First-principles data

DFT-PBEsol predicts that Al_Pt in BiPtYb [F4̄3m] (1/16 substitution) (remark: doubtful) has a substitution energy E_sub of 1.35 eV.

BEEF-vdW gives AgLiSc₂Se₄ [I4̄] a formation energy per atom of -1.24 eV per atom.

DFT-HSE06 predicts that Al₂AuZr₂ (1 0 0) [P4/mbm] (9.8 Å thick layer) (remark: doubtful: it includes the strain energy of another functional's geometry) has a γ_surf of 1.98 J m-2.

rVV10 predicts that H₃HgP [P2₁/m] has a median energy of optical transitions of 4.431 eV.

HISS predicts that the (001) surface of ScBiO3 [P21/c] (3.8 Å film) (remark: doubtful: it includes the strain energy of another functional's geometry) has a γ_surf of 0.43 J m-2.

DFT-PBEsol gives LaSc₅Zn₄ (1 0 1) [P4/mmm] (13.1 Å thick layer) an average DOS within approximately ±0.2 eV of the Fermi level of 1.225 states/eV per atom.

r2SCAN+D3(BJ)-ATM gives Ru₂WZn (1 1 0) [P4/mmm] (6.5 Å thick layer) an average DOS within approximately ±0.2 eV of the Fermi level of 0.877 states/eV per atom.

DFT-PBEsol predicts that AuSb₂Sn₄ (1 0 0) [C2/m] (11.9 Å thick layer) has a γ_surf of 0.39 J m-2.